At the ωB97M-V/SMD//B3LYP-D4 with no outer waters level, the [Cd(C2H8N2)(OH)(H2O)2]⁺ cation in water (distorted trigonal bipyramidal, singlet, ligand bound by 2 amine N; ligand, in any protonation state: ethylenediamine) shows a HOMO energy of -9.868 eV, a LUMO energy (may be a diffuse state) of 0.575 eV, a continuum solvation energy of -333.5 kJ/mol and a dipole moment (about the center of mass) of 9.61 D. At the r2SCAN+rVV10 level, pyridine on clean Cu(110) (coverage 0.93 per nm², intact) shows a net Bader charge on the adsorbate of -0.31 e and a work function change on adsorption of -0.75 eV. At the DFT (PBEsol) level, Cd-substituted wurtzite ZnO (8.33% cation-site substitution) ((0001) film at +3% biaxial strain, one quasi-random Zn44Cd4O48 cell) (remark: the same calculation in r2SCAN+rVV10 missed its lab check; the gap is narrow, which makes responses unsure) shows an optical permittivity perpendicular to c of 5.72 and an optical permittivity along c of 5.58. At the r2SCAN meta-GGA level, Cd on Ga's site next to Fe on Ga's site in wurtzite GaN (space group P63mc) (in its lowest form at each charge) (remark: the spin is unsure; not checked against measurements) shows a relaxation volume (charge +1, Fermi level at the valence band top) of 7.6 Å³, a relaxation volume (charge +1, Fermi level at the conduction band bottom) of 13.3 Å³, a slope of the formation energy with tensile biaxial strain in the (001) plane (charge +1, Fermi level at the valence band top) of -161 meV/%, a slope of the formation energy with tensile strain under uniaxial stress along [100] (charge +1, Fermi level at the valence band top, minimum over orientations) of -75 meV/% and a slope of the formation energy with tensile strain under uniaxial stress along [100] (charge +1, Fermi level at the valence band top, maximum over orientations) of -33 meV/%. At the r2SCAN-D4/SMD//B3LYP-D4 with no outer waters level, the ligand-exchange equilibrium [Hf(OH)2(H2O)6]²⁺ + C3H6O3 ⇌ [Hf(C3H4O3)(H2O)6]²⁺ + 2 H2O in water (ligand, in any protonation state: L-lactate) (remark: not checked against measurements, and ωB97M-V/SMD's mean absolute error on binding constants is 9.3 log units) shows a log10 of the equilibrium constant at 25 °C of 5.8. According to harmonic transition-state theory on RPBE//rev-vdW-DF2, the reaction SiH3CH3* → SiH2CH3* + H* on Si-terminated PtSi(011) (axes b < a < c) precovered with 6.3 Cl per nm² (1.58 nm² cell) (remark: the surface itself rearranges) has a log10 of the backward rate constant in s⁻¹ (300 °C, per site at unit coverages) of 9.1 and a log10 of the reaction probability per collision from the gas (300 °C, if the layer doesn't block it) of -17.1. At the PBEsol on r2SCAN+rVV10 geometries level, a free-standing rutile (P42/mnm) TiO2(110) slab with 6 cation layers (2×1 cell, bare, doped with 1 La for Ti and 1 interstitial H per 38 Å² cell, dopants in the middle layers) (remark: not checked against measurements) shows a solution energy (taking up hexagonal La2O3 and H2O and giving off rutile TiO2) of 1.294 eV per La and a magnitude of the change on doping in the vacuum-level step of 1.73 eV. According to r2SCAN with HSE06 band edges, a Re_Hf center in HfO2 (hafnium dioxide) (space group Pca21, #29) (remark: a further charge may be stable) has a lowest stable charge of -5 e.